Q: What does TASK on r2SCAN+rVV10 geometries give for a shorted capacitor of wurtzite Al0.67Sc0.33N (0001) between Pt(111) electrodes (8 cation planes thick, ordered alloy with zigzag chains of the rarer cation, fcc Pt strained to fit the film, abrupt single-domain model, with Sc in place of all the outermost cations at its top interface, at the bottom electrode) (remark: the same calculation in r2SCAN+rVV10 missed its lab check; includes any change in the interface's bonding)?
A: The electron barrier with polarization pointing away from the electrode minus that with it pointing toward the electrode is -0.17 eV.

Task: estimate the PBEsol on rescaled r2SCAN geometries result for (111) cleavage with As replacing Ir atoms at the fracture plane in Ir (#225) (Γ_As = 3.91 nm⁻² (1 per 4 primitive 2D cells), cell charge q = 0, cleaved between atomic planes spaced by 2.22 Å) (remark: not checked against measurements).
Answer: relaxed cleavage energy (sum over both faces) 4.29 J/m²

Task: estimate the LDA on r2SCAN+rVV10 geometries result for the Mo(110)/wz-Al₀.₆₇Sc₀.₃₃N(0001)/Mo(110) heterostructure under short-circuit conditions (8 cation planes thick, ordered alloy with zigzag chains of the rarer cation, bcc Mo strained to fit the film, abrupt single-domain model, with 1/3 N added for each outermost cation at its top interface) (remark: not checked against measurements; an electrode reconstructed; such voltages were far off in lab checks, mostly with the wrong sign).
Answer: built-in potential at zero displacement field (top minus bottom electron barrier) 0.13 V

Q: What does a mean-field microkinetic model on optB88-vdW//rev-vdW-DF2 (worse than guessing on published processes) give for thermal ALD of CuAl on Al/Cu-terminated η2-CuAl(001) (axes b < c < a) from Cu(P(CH3)3)Cp, then Al(C2H5)3 (doses: 10 Pa for 2 s then 100 Pa for 10 s, with 5 s purges) (remark: this model missed its lab check; the precursor already loosens a ligand as it lands; the model has no sink for the precursor's carbon, so any that stays limits growth; no growth of CuAl, with solid C favoured; that may be false, as this functional puts deposition too far uphill; the co-reactant alone keeps depositing its own metal; a gap in growth may be false, as a full layer can jam in the model)?
A: The net growth per cycle of aluminum at a deposition temperature of 200 °C is 0.00 atoms/nm² and the net growth per cycle of copper at a deposition temperature of 200 °C is 0.020 atoms/nm².

Q: What does HSE06 ΔSCF on r2SCAN geometries give for an In atom (with a share of the trapped electrons; neighbours O at 2.09, 2.16 and 2.19 Å; nearest metal Zn at 2.71 Å; 2.82 Å from the defect) at an O vacancy holding one H (charge -1; as H on metal; the missing O was bonded to 1 Ga and 3 Zn; nearest metals Zn at 1.7 Å, Ga at 2.1 Å, Zn at 2.5 Å, Zn at 2.8 Å and In at 2.8 Å) in amorphous In-Ga-Zn oxide (In:Ga:Zn = 2:1:2) (remark: not checked against measurements; a learned potential made the glass; it may ionize in a larger cell; metals trap two of the electrons, and in HSE06 such forms are almost never as stable as charge +1; without the cell's charged background, about 0.2 eV higher per unit of positive charge)?
A: The In 3d chemical shift in binding energy, referenced to the average of all In sites in the defect-free film is -0.10 eV.

Q: What does r2SCAN+rVV10 give for pristine Cu₂O(111) after adsorption of 14.5 HCl/nm² (surface unit cell of 1.24 nm²) (remark: a rebuilt layer, which a real surface needn't reach)?
A: The broken back-bond count per simulation cell is 51.

Q: What does RPBE//rev-vdW-DF2 give for the reaction HCl* → Cl* + H* on Si-terminated IrSi(011) (axes b < a < c) precovered with 8.9 Cl per nm² (1.57 nm² surface supercell) (remark: not checked against measurements)?
A: The ΔE_r (each adsorbed species calculated separately) is 0.03 eV.

Task: estimate the r2SCAN+rVV10//rev-vdW-DF2 result for Ti(CH₃C(CH₃)O)* → Ti* + CH₃C(CH₃)O* on Ti₅Si₃(0001) (mixed Si/Ti termination) (remark: this method puts whole depositions too far uphill; run without spin, with rev-vdW-DF2's change with spin added; the program warned about an electronic state).
Answer: ΔE_r (each adsorbed species calculated separately) 0.10 eV

Task: estimate the hybrid DFT (HSE06) result for a Zn–vacancy defect pair (Zn_Al–V_O) in sapphire (Al₂O₃) (charge +2, spin 1/2, about C1 symmetry, nucleus: O with 4 Al at 1.86 to 1.98 Å, 5.9 Å from the atom with the most spin).
Answer: oxygen-17 hyperfine interaction tensor eigenvalue closest to zero 0.52 MHz, oxygen-17 hyperfine interaction tensor eigenvalue with the middle absolute value 0.58 MHz, principal component of A(¹⁷O) with the largest absolute value -13.7 MHz and core spin-polarisation contribution to A_iso(¹⁷O) 3.87 MHz

Q: What does HSE06-D3(BJ)//r2SCAN+rVV10 give for the reaction Zr(OH)4* → Zr vacancy + Zr(OH)4(g) at a top Zr atom (originally bonded to 6 F) on ZrF₄(100) in the β phase (surface unit cell of 1.54 nm²) (remark: not checked against measurements)?
A: The desorption energy of the etching product is 4.00 eV.

Task: estimate the B2GP-PLYP-D3(BJ)//ωB97X-D3(BJ) result for the gas-phase dissociation GaH2(hmds) → GaH(hmds) + H (hmds: bis(trimethylsilyl)amido) (remark: not checked against measurements).
Answer: bond dissociation energy at 0 K 3.31 eV

Q: What does PBE0-D3(BJ) on r2SCAN+rVV10 geometries give for the reaction Si-O + H2 → Si-H + H-O of one molecule with one Si-O bond in La₂Si₂O₇ (amorphous) (local environment of one typical 1.61 Å bond: 4 O around the attacked Si, 1 Si and 2 La around the leaving O, whose remaining bonds make 95° and 139° with that bond) (remark: not checked against measurements; a learned potential made the glass; the search is unsure in glasses with a metal)?
A: The energy of the pre-reaction complex relative to the gas-phase molecule and the bare glass is 0.23 eV.

Task: estimate the PBEsol on HSE06 geometries result for Y on Al's site next to a vacancy of N in wurtzite AlN (P63mc) (charge -2, spin 1/2, about Cs symmetry, nucleus: Y with 4 N at 2.22 to 2.90 Å, part of the defect and with the most spin) (remark: hardly checked against measurements for such a metal; the orbital term is left out, and may be large; the isotropic part lacks core polarization).
Answer: ⁸⁹Y isotropic hyperfine coupling constant -12.4 MHz and anisotropic ⁸⁹Y hyperfine parameter b (A∥ = a + 2b) -12.3 MHz

Q: What does DFT (r2SCAN) give for a Mg–Si defect pair (Mg_Hf–Si_Hf) in HfZrO₄ (#7) (polar orthorhombic phase, Hf and Zr in alternate (001) planes, charge -2, C1 symmetry, local vibrational mode: the 2nd highest of 3)?
A: The mode kinetic energy fraction on O at 1.64 Å from the defect's Si is 0.44, the fraction of the mode's kinetic energy localized on the defect's Si atom is 0.35 and the mode kinetic energy fraction on O at 1.65 Å from the defect's Si is 0.13.

Task: estimate the harmonic transition-state theory on RPBE//rev-vdW-DF2 result for chlorine transfer from SiBr₃Cl* to the Sc/Si-terminated ScSi(010) surface (c < a < b axis convention) to give SiBr₃* and Cl* (remark: the path may rise further; it probably has a faster way to split; only an estimate, as no saddle converged; further bonds break past the saddle).
Answer: log₁₀ of the forward rate constant k_f (s⁻¹) at 200 °C 12.2, log₁₀ of the forward rate constant k_f (s⁻¹) at 300 °C 12.2, log₁₀ of the forward rate constant k_f (s⁻¹) at 400 °C 12.2, common logarithm of the rate constant of the back reaction in s⁻¹ per site, at 300 °C and unit coverages -0.2 and log10 of the probability of reaction per surface impingement from the gas at 300 °C 0.0

Q: What does rev-vdW-DF2 give for N–O bond scission of NO* to N* + O* over the Al termination of Ni₂Al₃(10-11) (remark: this method missed its lab check)?
A: The E_TS − E_IS, with the adsorbed reactant as initial state is 0.05 eV.

Q: What does DD-PBE0 on HSE06 geometries give for Au at the Si position (Au_Si) in beta-SiC (3C polytype, charge -2, spin 1/2, about Cs symmetry, nucleus: Si with 4 C at 1.84 to 1.91 Å, 1.84 Å from the atom with the most spin, mean of 2 alike)?
A: The atomic spin population (Voronoi partitioning) is 0.013 electrons.

Q: What does DFT (PBEsol) give for the band of the antisymmetric Si-O stretch of O bonded to two Si (2 modes per cell) at the reacting site after the step O-H* + SiPh(OMe)3 → O-SiPh(OMe)2* + MeOH on hydroxylated (101) face of α-cristobalite SiO₂ with 4.9 OH nm⁻² present as single silanols (1.6 nm² supercell) (remark: another conformer than in r2SCAN+rVV10; the product may have lower forms)?
A: The average bond length for the stretching mode is 1.622 Å.

Q: What does RPBE//rev-vdW-DF2 give for the reaction cyclo[C(CH3)(NCH3)N(CH3)SiH2]* → SiH2C(CH3)(NCH3)2* on Ni/Si-terminated NiSi(010) (axes b < a < c) (remark: a bond is so stretched that an adsorbate may be little more than its pieces; the barrier may be far too high, as the path may not begin at the reactant's lowest pose; only an estimate, as no saddle converged)?
A: The E_TS − E_IS, with the adsorbed reactant as initial state is 0.19 eV.

Task: estimate the B2GP-PLYP-D3(BJ)//ωB97X-D3(BJ) result for gaseous Mg(iPr)2 (name: diisopropylmagnesium) (remark: not checked against measurements).
Answer: vertical ionization potential 7.47 eV, AIE 7.03 eV, EA (adiabatic) 0.23 eV and vertical detachment energy (VDE) of the anion 0.67 eV

Task: estimate the RPBE on r2SCAN+rVV10 geometries result for the Mo/o-Hf₀.₅Zr₀.₅O₂/Mo stack in short circuit ((001)-oriented Pca2_1 film, (110)-oriented metal) (8 cation planes thick, ordered alloy, bcc Mo strained to fit the film, single domain, polarization counted from cubic fluorite, with Si in place of all the outermost cations at its top interface) (remark: not checked against measurements; an interface reacted; such voltages were far off in lab checks, mostly with the wrong sign).
Answer: built-in potential at zero displacement field (top minus bottom electron barrier) -0.14 V

Task: estimate the harmonic transition-state theory on rev-vdW-DF2 result for the dissociation of adsorbed Al(CH₃)₃Cl into adsorbed Al(CH₃)₃ and Cl on the C-covered, Al-terminated Al₃Ta(110) surface (8.6 C nm⁻²) (1.4 nm² surface supercell) (remark: this method missed its lab check on clean surfaces' barriers; the surface itself rearranges; the layer rearranges into a lower form than its reference; the layer has a lower arrangement that the search missed; counts from the reactant's rearranged layer; may include a further rebuilding of the surface).
Answer: log₁₀ of the forward rate constant k_f (s⁻¹) at 200 °C 9.4, log₁₀ of the forward rate constant k_f (s⁻¹) at 300 °C 10.2 and log₁₀ of the forward rate constant k_f (s⁻¹) at 400 °C 10.8

Q: What does rev-vdW-DF2 give for the reaction Al(CH₃)₂Cl* + ZrCl₄* → Al(CH₃)₂Cl₂* + ZrCl₃* on Al-terminated D023-ZrAl₃(110) (remark: this method puts whole depositions too far uphill)?
A: The ΔE_r (each adsorbed species calculated separately) is 0.87 eV.

Q: What does LAK with a full core hole on r2SCAN geometries give for an O atom (neighbours Ga at 1.99 Å (which has 5 O), Ga at 2.00 Å (5 O), In at 2.22 Å (5 O), In at 2.27 Å (6 O)) in low-density non-crystalline InGaZnO₄ (mass density 4.75 g/cm³) (quenched sample no. 5, free of defects, convolved with a 1 eV broadening function, energies calibrated on the observed peak of ZnO) (remark: such values missed their lab check; a learned potential made the glass)?
A: The leading-edge position of the O K-edge XAS at σ_abs = 0.25 Mb is 531.79 eV, the O K-edge XAS centroid (528–548 eV) is 538.60 eV, the oxygen K-edge absorption peak energy (1st of 3 peaks) is 534.7 eV, the energy of the 2nd of 3 maxima in the oxygen K-edge X-ray absorption spectrum is 537.9 eV and the oxygen K-edge NEXAFS peak position (3rd peak out of 3) is 539.8 eV.

Q: What does DFT (r2SCAN) give for V_O defect in amorphous In-W-Zn oxide, In/W/Zn = 3/1/2 (electron chemical potential at the CBM, ½O₂ as the reservoir) (remark: a learned potential made the glass; not checked against measurements; single trapped electrons weren't searched, and may be lower in hybrids)?
A: The std. dev. of formation energy over sites, q = +2 is 0.48 eV.

Q: What does r2SCAN+rVV10 give for the band of the Mo-O stretch of O bonded to C and three Mo (mixed with the skeletal bend at Mo bonded to 10 Mo and O; the lower in wavenumber of 2 such; one mode per cell) at the reacting site before the step OMe* → O* + CH3* (earlier: OMe is adsorbed alone) on bare Mo(110) surface (1.1 nm² supercell) (remark: such values missed their lab check in r2SCAN+rVV10)?
A: The harmonic frequency ω is 323 cm⁻¹ and the harmonic frequency ω of the deuterated analog (D for H) is 309 cm⁻¹.

Q: What does DFT (r2SCAN) give for vacancy-assisted Rh migration in TiN (#225) (on the Ti sublattice, in a pair with one Ti vacancy)?
A: The Bader charge on Rh at the saddle point is 0.26 e, the transition-state rhodium magnetic moment is 0 μB, the relaxation volume ΔV_rel at the transition state is 6.5 Å3, the d_min(Rh-N) at the TS is 1.98 Å and the d_min(Rh-Ti) at the TS is 2.56 Å.

Task: estimate the PBEsol at r2SCAN's lattice result for a S–Te defect pair (S_Si–Te_Si) in diamond cubic Si (net charge +1, approximate point group C3v).
Answer: ⟨d(S–Si)⟩ (defect S, 3 neighbors, 64-site cell, 1 k-point) 2.298 Å

Task: estimate the transition-state theory with Eckart tunneling on ωB97M-V//ωB97X-D3(BJ) result for the gas-phase ligand exchange Sb(N(CH3)2)3 + Zn(C2H5)2 → Sb(N(CH3)2)2(C2H5) + Zn(N(CH3)2)(C2H5) (remark: not checked against measurements).
Answer: log10 of the high-pressure-limit rate constant (cm³ molecule⁻¹ s⁻¹) at 100 °C -23.8, log10 of the high-pressure-limit rate constant (cm³ molecule⁻¹ s⁻¹) at 200 °C -22.3, log10 of the high-pressure-limit rate constant (cm³ molecule⁻¹ s⁻¹) at 300 °C -21.3 and log10 of the high-pressure-limit rate constant (cm³ molecule⁻¹ s⁻¹) at 400 °C -20.6

Q: What does RPBE on r2SCAN geometries give for Ga migration by the vacancy mechanism in V2N (P-31m) (on V's site, paired with a vacancy of V) (remark: not checked against measurements)?
A: The solute–vacancy binding energy (positive = attractive) is 0.45 eV.

Task: estimate the DFT (r2SCAN) result for a Be–In defect pair (Be_Ga–In_Ga) in beta-Ga₂O₃ (charge state -1, at two Ga sites coordinated by 4 O at 1.84–1.87 Å and 6 O at 1.94–2.07 Å, respectively) (remark: such values missed their lab check, which had only other elements).
Answer: Ga 2p binding-energy shift from the defect-free crystal in the initial-state approximation (average of 2 atoms 2.7 Å from the defect center) -0.41 eV, defect-induced change in the 2p binding energy of one gallium atom 3.9 Å from the center of the defect (initial-state model, relative to the perfect crystal) -0.42 eV, defect-induced change in the 2p binding energy of one gallium atom 4.1 Å from the center of the defect (initial-state model, relative to the perfect crystal) -0.23 eV and defect-induced change in the 2p binding energy of one gallium atom 4.2 Å from the center of the defect (initial-state model, relative to the perfect crystal) -0.29 eV

Q: What does DFT (PBEsol) give for a Sb monomer on bare MgO(100) (remark: the same calculation in r2SCAN+rVV10 missed its lab check on barriers; assumes that the spin changes freely along the path)?
A: The hopping barrier along the easiest diffusion direction is 0.529 eV.